DFT results

We ran PET-OMat-S (machine-learned potential) on CdHgSSe (P3m1) (ε_[11-20] = -1.5%, uniaxial) and found that its ΔE vs. the undeformed cell is 0.844 meV atom⁻¹ and its uniaxial stress (+ tensile, − compressive) is -0.645 GPa.

When Ba2SrTi3O9 (barium strontium titanium oxide) (P3m1) (biaxially strained by +1.5% in the (001) plane) is calculated with MACE-MPA-0 (machine-learned potential) (remark: doubtful: the cells may differ in a second way, such as a distortion that only some of them made, so their differences needn't come from the stated change), the ΔE vs. the undeformed cell is 4.410 meV atom⁻¹ and the average of the two in-plane principal stresses (tension taken as positive) is 3.636 GPa.

We ran DFT-LDA on orthorhombic tridymite (SiO2) (C2221) (ε_[100] = -2.4%, uniaxial) and found that its ΔE vs. the undeformed cell is 1.490 meV atom⁻¹ and its uniaxial stress (+ tensile, − compressive) is -1.533 GPa.

We ran GGA-PBE on InGaPSb (Pmm2) (biaxially strained by -1.6% in the (001) plane) and found that its ΔE vs. the undeformed cell is 4.003 meV atom⁻¹ and its average of the two in-plane principal stresses (tension taken as positive) is -1.389 GPa.